DFT results

Zr3TiN4O2 (Cm); GGA-PBEsol; shear modulus (Hill average): 82.09 GPa; Young's modulus (Hill average): 212.9 GPa; highest zone-centre vibration of the computed cell: 681.4 cm⁻¹; Poisson's ratio (Hill average): 0.297; longitudinal speed of sound in a polycrystal: 7.334 km/s; transverse speed of sound in a polycrystal: 3.943 km/s
monoclinic AlP3SiSr (#4); vdW-DF2 (remark: doubtful); hole mass (harmonic mean over directions): 0.706 m_e
trigonal Hf3SSe4Te (#156), uniaxial [11-20] strain of +1%; r2SCAN+D3(BJ); volume: 26 Å³ per atom
orthorhombic BSe (#42); HSE; calculated band gap: 2.7 eV